Computed values

Q: What does LAK on r2SCAN geometries give for a Ga atom (neighbours O at 1.81, 1.85 and 1.88 Å; nearest metal Ga at 2.55 Å; 1.89 Å from the defect) with the most spin in its sphere at an O vacancy (charge +1; the missing O was bonded to 3 Ga; nearest metals Ga at 1.9 Å, Ga at 1.9 Å, Ga at 2.2 Å, Ga at 2.9 Å and Zn at 3.4 Å) in amorphous InGaZnO₄ quenched at 3 K/ps (remark: not checked against measurements; a learned potential made the glass; the isotropic part lacks core polarization; this form is never the stable one in HSE06)?
A: The isotropic average Tr(A)/3 of the ⁶⁹Ga hyperfine tensor is 1427 MHz, the ⁶⁹Ga hyperfine tensor principal component with the smallest absolute value is 1339 MHz, the principal ⁶⁹Ga HFCC (middle in magnitude) is 1343 MHz and the ⁶⁹Ga hyperfine coupling Azz (largest-magnitude principal value) is 1599 MHz.

Q: What does LAK on r2SCAN geometries give for a Ga atom (neighbours O at 1.88, 1.89, 1.95, 1.95 and 2.07 Å; nearest metal Ga at 2.84 Å; 4.44 Å from the defect) at an O vacancy holding one H (charge 0; as H on metal; the missing O was bonded to 3 Ga; nearest metals Ga at 1.9 Å, Ga at 2.0 Å, Ga at 3.0 Å, Ga at 3.0 Å and Ga at 3.0 Å) in amorphous Ga₂O₃ (a-Ga₂O₃) (remark: not checked against measurements; a learned potential made the glass; the isotropic part lacks core polarization; this form is never the stable one in HSE06)?
A: The isotropic average Tr(A)/3 of the ⁶⁹Ga hyperfine tensor is 87.0 MHz, the ⁶⁹Ga hyperfine tensor principal component with the smallest absolute value is 84.0 MHz, the principal ⁶⁹Ga HFCC (middle in magnitude) is 85.0 MHz and the ⁶⁹Ga hyperfine coupling Azz (largest-magnitude principal value) is 91.0 MHz.